Calculated properties

Task: estimate the SevenNet-l3i5 (machine-learned potential) result for tetragonal Cu2InRh (P4/mmm) (-1.2% [001] uniaxial strain).
Answer: strain-induced change in total energy 0.396 meV atom⁻¹ and uniaxial tensile stress (negative in compression) -0.700 GPa

Q: What does MVS give for trigonal Cd3HgS3Se (P3m1)?
A: The orientationally averaged effective hole mass (harmonic average) is 0.437 m₀.

Q: What does PET-OMat-S (machine-learned potential) give for tetragonal BeMgTe4Zn2 (P-42m) (remark: without LO-TO splitting)?
A: The highest-frequency Γ mode without LO–TO splitting is 402 cm⁻¹.

Task: estimate the r2SCAN+D3(BJ) result for Sn4Te2S3Se3 (P3m1).
Answer: orientationally averaged effective hole mass (harmonic average) 0.540 m₀

Task: estimate the rMGGAC result for rhombohedral InSTeY (R3m).
Answer: calculated lowest direct band-gap energy E_dir 2.204 eV

Task: estimate the r2SCAN result for Ta2W2Ir (I4/mmm).
Answer: electronic DOS in a window of about ±0.2 eV centered on the Fermi energy 0.724 states/eV per atom

Task: estimate the Tersoff (force field) result for orthorhombic Ge2Si (C2221).
Answer: ΔE_mix vs. P43212 Ge and P43212 Si 18.47 meV atom⁻¹

Q: What does PBEsol give for rhombohedral CaNa4Sb2 (R-3m)?
A: The cell volume per atom is 28 A^3/atom.

Q: What does r2SCAN give for orthorhombic BrH2I3Tl2 (Fmm2) ((001)-plane biaxial strain: -1%)?
A: The calculated lowest direct band-gap energy E_dir is 2.271 eV.

Q: What does PET-OMat-S (machine-learned potential) give for tetragonal CdMgSc8Zr2 (I4/mmm) ((110)-plane biaxial strain: +1.6%) (remark: without LO-TO splitting)?
A: The highest-frequency Γ mode without LO–TO splitting is 235 cm⁻¹.

Task: estimate the HSE06 result for tetragonal AgCaO4Sb (I-4).
Answer: effective mass of electrons 0.50 m₀

Q: What does PBEsol0+SOC give for triclinic AlCu2GaS3Se (P1)?
A: The cell volume per atom is 19 A^3/atom.

Q: What does vdW-DF give for LiYAuIn (F-43m) (on the lattice of LiYAuAl) (remark: doubtful: the gap is so narrow that the bands may be crossed or inverted)?
A: The calculated band-gap energy is 0.1 eV.

Q: What does PBEsol give for orthorhombic GeInLu2 (Amm2)?
A: The lowest zone-centre optic mode frequency (negative when imaginary) is 59.41 cm⁻¹, the electron-phonon coupling strength λ is 0.341 and the mean free path of electrons at 300 K is 6.200 nm.

Task: estimate the SOGGA result for orthorhombic ordered Zr0.25Hf0.75C (Cmmm).
Answer: electronic DOS in a window of about ±0.2 eV centered on the Fermi energy 0.145 states/eV per atom

Q: What does PBEsol give for trigonal Ag2Se2Sr (P-3m1)?
A: The cell volume per atom is 24 A^3/atom.